First-principles data

| formula | symmetry | functional | remark | energy of mixing from InGaP2 and InGaSb2 in the R3m structure [meV/atom] |
|---|---|---|---|---|
| In2Ga2Sb3P | R3m | GGA-PBE | doubtful: the cell and its end members may not have kept one structure | 77.39 |